First-principles data

## Ti3Ta2Nb3C4 (titanium tantalum niobium carbide) (P3m1), (0001)-plane biaxial strain: +1.2%
r2SCAN results
strain perpendicular to the (0001) plane: -0.532 %

## Sc2Ta2Al3 (P6/mmm), +1% biaxial strain in the (0001) plane
PBEsol results
strain perpendicular to the (0001) plane: -0.408 %

## C40 molybdenum disilicide, (0001)-plane biaxial strain: +3.6%
PBEsol results
strain perpendicular to the (0001) plane: -1.965 %

## WC-type niobium mononitride (P-6m2), (0001)-plane biaxial strain: -2.4%
PBE results
strain perpendicular to the (0001) plane: 0.900 %

## Hf3SnS8 (hafnium tin sulfide) (P-3m1), (0001)-plane biaxial strain: +1%
PBE+D3(BJ) results
strain perpendicular to the (0001) plane: -0.477 %

## KMgNiO6I (P312), +1.2% biaxial strain in the (0001) plane
r2SCAN results
strain perpendicular to the (0001) plane: -0.257 %

## In3P2Sb (P3m1), (0001)-plane biaxial strain: +1%
PBEsol results
strain perpendicular to the (0001) plane: -0.598 %

## InGaN2 (R3m), +0.75% biaxial strain in the (0001) plane
PBEsol results
strain perpendicular to the (0001) plane: -0.410 %

## InAlO3 (R3c), +2.25% biaxial strain in the (0001) plane
PBEsol results
strain perpendicular to the (0001) plane: -1.590 %

## SrTiNi2Bi2 intermetallic (R3m), (0001)-plane biaxial strain: -0.8%
PBEsol results
strain perpendicular to the (0001) plane: 0.938 %

## Nb2W3C2N3 (P-6m2), -1% biaxial strain in the (0001) plane
r2SCAN results
strain perpendicular to the (0001) plane: 0.455 %

## hexagonal La2O3 (P-3m1), -3% biaxial strain in the (0001) plane
PBEsol results
strain perpendicular to the (0001) plane: 3.866 %

## TiSiC2 (P3m1), (0001)-plane biaxial strain: +0.8%
PBEsol results
strain perpendicular to the (0001) plane: -0.661 %

## ordered Cd0.5Zn0.5O (P3m1), (0001)-plane biaxial strain: -0.5%
PBEsol results
strain perpendicular to the (0001) plane: 0.488 %

## ordered Ga0.75Al0.25As0.25Sb0.75 (R3m), (0001)-plane biaxial strain: +3%
PBEsol results
strain perpendicular to the (0001) plane: -1.433 %

## SnPtS4 (tin platinum sulfide) (P-3m1), (0001)-plane biaxial strain: +1.5%
PBE+D3(BJ) results
strain perpendicular to the (0001) plane: -2.361 %

## ordered In0.5Ga0.5S0.25Se0.75 (P3m1), (0001)-plane biaxial strain: +4.5%
PBE+D3(BJ) results
strain perpendicular to the (0001) plane: -2.989 %

## Cd2PI (R3m), (0001)-plane biaxial strain: -1%
PBE+D3(BJ) results
strain perpendicular to the (0001) plane: 0.590 %

## CSi5 (P-6m2), (0001)-plane biaxial strain: +0.5%
r2SCAN results
strain perpendicular to the (0001) plane: -0.151 %

## VSnSe4 (vanadium tin selenide) (P-3m1), (0001)-plane biaxial strain: +0.75%
PBE+D3(BJ) results
strain perpendicular to the (0001) plane: -0.797 %

## α-silicon nitride, (0001)-plane biaxial strain: -3.6%
PBEsol results
strain perpendicular to the (0001) plane: 2.358 %

## VSnS2Se2 (P3m1), -0.8% biaxial strain in the (0001) plane
PBE+D3(BJ) results
strain perpendicular to the (0001) plane: 0.797 %

## CdHgSSe (R3m), -4.5% biaxial strain in the (0001) plane
PBEsol results
strain perpendicular to the (0001) plane: 4.256 %

## ZrVS4 (P-3m1), +0.5% biaxial strain in the (0001) plane
PBE+D3(BJ) results
strain perpendicular to the (0001) plane: -0.191 %

## L1₁-ordered CuPt, (0001)-plane biaxial strain: -1%
PBE results
strain perpendicular to the (0001) plane: 0.803 %

## PbSiGe2 (P3m1), (0001)-plane biaxial strain: -1.6%
PBE results
strain perpendicular to the (0001) plane: 1.087 %

## BiSbTe2 (P3m1), (0001)-plane biaxial strain: -1.2%
PBE+D3(BJ) results
strain perpendicular to the (0001) plane: 1.302 %

## MoCu5 intermetallic (R-3c), (0001)-plane biaxial strain: +1.5%
LDA results
strain perpendicular to the (0001) plane: -1.354 %

## YLuAl2O6 (yttrium lutetium aluminum oxide) (P-3m1), (0001)-plane biaxial strain: -2.4%
PBEsol results
strain perpendicular to the (0001) plane: 2.561 %

## ordered In0.4Al0.6P0.6As0.4 (R3m), (0001)-plane biaxial strain: +2.4%
PBEsol results
strain perpendicular to the (0001) plane: -1.320 %

## ordered Ta0.4Nb0.6N (P-6m2), (0001)-plane biaxial strain: -0.8%
PBEsol results
strain perpendicular to the (0001) plane: 0.308 %

## PtAu intermetallic (R-3m), (0001)-plane biaxial strain: +0.8%
PBEsol results
strain perpendicular to the (0001) plane: -0.912 %